Calculated properties

Ba$_4$Ge$_3$O$_{10}$ (C2, #5) by DFT (r2SCAN) => Wulff-averaged surface energy 0.60 J/m², flatness of the crystal's equilibrium form 1.43
CuGe$_7$O$_{24}$TaZn$_7$ (P1, #1) by r²SCANh => E$_{form}$ -1.74 eV atom⁻¹
Li7AsO2 (Fd-3m) by DFT (r2SCAN) => E$_{form}$ -1.38 eV atom⁻¹
RhCuAs (Pnma), (101) surface by DFT (r2SCAN) => surface energy per unit area 0.98 J/m²
BiMgZnVO6 (P21/m) by DFT (r2SCAN) => compression modulus 91 GPa
CInNi$_3$(10-10) slab (P6$_3$/mmc, #194) by DFT (r2SCAN) => r2SCAN-calculated hydrogen adsorption energy ΔE_H -0.34 eV
Ni$_3$Tm$_6$Zn$_2$ (I4/mmm, #139) by DFT (r2SCAN) => E$_{form}$ -0.38 eV atom⁻¹
cadmium metaborate (I-4, #82) by hybrid DFT (HSE06) => E$_{form}$ -2.11 eV atom⁻¹